First-principles data

Calculations on an Al–Lu defect pair (Al_Hf–Lu_Hf) in m-hafnium oxide (defect charge of -2) with r²SCAN (remark: such values missed their lab check, which had only other elements) yield a defect-induced change in the 4f binding energy of one hafnium atom 2.8 Å from the center of the defect (initial-state model, relative to the perfect crystal) of -0.70 eV and a defect-induced change in the 4f binding energy of one hafnium atom 3.0 Å from the center of the defect (initial-state model, relative to the perfect crystal) of -0.46 eV. With r²SCAN, we obtain for a F–vacancy defect pair (F_O–V_O) in zircon-type hafnium silicate (defect charge of +3) (remark: such values missed their lab check, which had only other elements; the frozen core may make Hf's shifts 10 to 20% too large) a defect-induced change in the 4f binding energy of one hafnium atom 3.0 Å from the center of the defect (initial-state model, relative to the perfect crystal) of 0.82 eV, a defect-induced change in the 4f binding energy of one hafnium atom 3.1 Å from the center of the defect (initial-state model, relative to the perfect crystal) of 0.97 eV, a defect-induced change in the 4f binding energy of one hafnium atom 3.6 Å from the center of the defect (initial-state model, relative to the perfect crystal) of 0.64 eV, a defect-induced change in the 4f binding energy of one hafnium atom 3.8 Å from the center of the defect (initial-state model, relative to the perfect crystal) of 0.98 eV and a defect-induced change in the 4f binding energy of one hafnium atom 4.8 Å from the center of the defect (initial-state model, relative to the perfect crystal) of 1.20 eV.